Computed values

formula	space group	system	theory	remark	calculated band gap E_g [eV]
monoclinic WTaS4	P2_1/m, no. 11	at 6 GPa	DFT (LDA)	-	0.00
rhombohedral BFO	R3c, no. 161	-	rSCAN	not the ground state	0.00